First-principles data

According to r2SCAN on r2SCAN+rVV10 geometries, intact adsorbed RuCp2 on α-cristobalite SiO2(101) with 4.9 single silanols per nm² (coverage 0.61 per nm²) has a ΔE_vac relative to the adsorbate-free surface of -0.49 eV.